Calculated properties

With optPBE-vdW, we obtain for Zr6In2N (111) in Fm-3m (thickness t = 15.4 Å) (remark: doubtful: it includes the strain energy of another functional's geometry) a γ_surf of 1.64 J/m².
Calculations on PdAu2Sn4 (010) in C2/m (thickness t = 4.2 Å) with HSE06 yield a WF of 4.68 eV.
Calculations on Sc5Ir4Ga (110) in P4/mmm (thickness t = 4.5 Å) with PBEsol yield a WF of 3.77 eV.
With r2SCAN+D4, we obtain for silicon on the arsenic site (Si(As)) (site 2 of 3) in ordered AlP0.25As0.75 in P3m1 (sublattice concentration 1/12) a ΔE_sub of 2.42 eV.
Calculations on Ba8Mg4AsO11 in C2 with r2SCAN+D4 (remark: doubtful) yield a maximum spin magnetic moment on a single atom of 0.174 μB.
With r²SCAN, we obtain for NbWB (100) in Cmcm (thickness t = 6.5 Å) a WF of 4.20 eV.
With PET-OMat-S (machine-learned potential), we obtain for Cd4Zn6Te3SSe6 in Pm a G_VRH of 19.79 GPa, an E_Hill of 51.86 GPa, a frequency of the highest optical mode at Γ in the computed cell of 262.3 cm⁻¹, an energy of mixing ΔE_mix (reference states: Cd2Zn3S2Se3 and Cd2Zn3Te2Se3, both in space group R3m) of 12.18 meV/atom, an isotropic Poisson ratio (VRH) of 0.311 and a polycrystalline longitudinal elastic wave velocity vl of 3.708 km s⁻¹.
Calculations on Ca2MgO3 (11-20) in P-3m1 (thickness t = 8.1 Å) with rev-vdW-DF2 yield an EA of 2.08 eV.
With PBEsol, we obtain for In2SbBi (110) in I-42d (thickness t = 4.7 Å) a γ_surf of 0.33 J/m².
Calculations on Fe substituting for Cu (site 2 of 3) in Ca2Cu4AlGe3 in C222 (1 in 12) with HSE06 yield a density of states within about 0.4 eV of the Fermi energy of 0.324 states/eV per atom, a spin polarisation of the electronic states near the Fermi level of -0.72 % and a maximum spin magnetic moment on a single atom of 3.246 μB.
With PBEsol, we obtain for a slab cut parallel to the (10-11) plane of ZrGe2O6 (around 12 Å in thickness, indices relative to the ordered structure's axes) a VBM depth below vacuum of 7.12 eV.
Calculations on selenium on the tellurium site (Se(Te)) (4-fold site) in Tl2Te3 in C2/m (sublattice concentration 1/18) with r²SCAN yield a calculated occupied-unoccupied gap of 0.000 eV.
With r²SCAN, we obtain for a neutral Sr interstitial in SrZn3Ga9 in P-1 (26-atom cell) (remark: doubtful: a label or description may not fit the structure that was computed) a density of states within about 0.4 eV of the Fermi energy of 0.305 states/eV per atom.
With SevenNet-0 (machine-learned potential), we obtain for Fe substituting for Hg in Cu2HgSiS4 in Pmn21 (1 in 4) a ΔE_sub of -0.24 eV.
With PET-OMAD-S (machine-learned potential), we obtain for the (11-20) surface of SrCa2Zn2Ga2 in R-3m (11.2 Å film) a γ_surf of 0.80 J/m².
With N12, we obtain for N substituting for O (next to 3 Ga and 1 Ni) in NiGa2O4 in Imma (1 in 16) (remark: not the ground state) a net spin magnetic moment per cell of 7 μB and a maximum spin magnetic moment on a single atom of 1.500 μB.
With HSE06, we obtain for Ti5In4Al in P4/mmm (remark: doubtful: it includes the strain energy of another functional's geometry) a formation energy per atom of -0.27 eV/atom.
Calculations on calcium on the barium site (Ca(Ba)) in rhombohedral BaCN2 (sublattice concentration 1/12) with r2SCAN+SOC yield a calculated maximum bandgap in the neighbourhood of the Fermi energy of 2.598 eV and a calculated occupied-unoccupied gap of 2.598 eV.
With HSE06, we obtain for gallium on the silicon site (Ga(Si)) (site 1 of 3) in ZrTi2Pt3Si3 in P3m1 (sublattice concentration 1/12) (remark: doubtful: it includes the strain energy of another functional's geometry) a ΔE_sub of 1.04 eV.
With PBEsol, we obtain for Ba2Ir2BGe2 in C2/m a formation energy per atom of -0.61 eV/atom.
With PBEsol, we obtain for Sr2P (11-20) in R-3m (thickness t = 8.9 Å) a density of states within about 0.2 eV of the Fermi energy of 0.367 states/eV per atom.
With r²SCAN, we obtain for neutral antisite ruthenium on the boron sublattice (Ru(B)) in TaRu3B in Pm-3m (vs. pure elements, 40 atoms/cell) a ΔEf of 7.09 eV.
With SOGGA, we obtain for Ba2LaRuO6 in Fm-3m (remark: not the ground state) a magnetization M of 0.30 Bohr magnetons per atom.
Calculations on a neutral B interstitial in CoNi7 in P-6m2 (24-atom cell) with AM05 yield a density of states within about 0.4 eV of the Fermi energy of 1.461 states/eV per atom, a spin polarisation of the electronic states near the Fermi level of -63.65 %, a net spin magnetic moment per cell of 16.02 μB and a maximum spin magnetic moment on a single atom of 1.706 μB.